Computed values

PET-OMat-S (machine-learned potential) gives monoclinic Ir₂RhCu₂₁ (No. 10) an atomic volume of 12.2 A^3/atom.